Computed values

WMoRh2 (Pmmm) by GGA-PBEsol -> bulk modulus B 310 GPa
ScTlGeBr6 (P312, no. 149) by PET-MAD-S 1.6 (machine-learned potential) -> bulk modulus B 15 GPa